* BaSrCuGe(11-20) slab (space group R3m), 8.6-Å-thick slab: DFT-LDA density of states within about 0.2 eV of the Fermi level 0.772 states/eV per atom
* K2MgC2O6 (space group R-3m): vdW-DF-C09 computed widest gap near the Fermi level 4.064 eV, computed gap between filled and empty levels 4.064 eV
* Y3Sc2AlN6 (space group C2/m): DFT (PBEsol) shear modulus (Hill average) 122.1 GPa, Young's modulus (Hill average) 301.4 GPa, Poisson's ratio (Hill average) 0.234, longitudinal speed of sound in a polycrystal 8.174 km/s, transverse speed of sound in a polycrystal 4.817 km/s, elastic Debye temperature 688.5 K
* Pb4CdSe2Te3 (space group Cm): HSE06 hybrid DFT computed widest gap near the Fermi level 1.036 eV, computed gap between filled and empty levels 1.036 eV